Calculated properties

Task: estimate the r2SCAN with HSE06 band edges result for Hf on Zn's site in MgZn7Se8 (F-43m) (an ordered alloy, on the 4b site with 4 Se neighbours at a mean 2.47 Å) (remark: a lower state may be missing; a further charge may be stable).
Answer: highest stable defect charge state 2 e and minimum stable charge state 0.00 e

Task: estimate the r2SCAN with HSE06 band edges result for O-site N (N_O) in rhombohedral LaAlO3 (remark: a further charge may be stable; this method missed its lab check).
Answer: highest stable defect charge state 3 e and minimum stable charge state -1 e